DFT results

Compound & Space group & System & Theory & Remark & Specific surface energy [J m-2] \\
\hline
gold tin antimonide (Au3Sn2Sb) & P6_3/mmc & (10-13) surface plane & r2SCAN+rVV10 & perhaps lowered by a distortion & 0.78 \\
scandium gallium carbide (Sc3GaC) & Pm-3m & (1 1 0) surface plane & r²SCAN & - & 1.73 \\